CdSiN2 (space group I-42d), at 8 GPa by PBEsol -> V/N 11.3 Å^3/atom
Y6WO12 (space group R-3), +1.2% uniaxial strain along [0001] by LDA -> calculated lowest direct bandgap 3.270 eV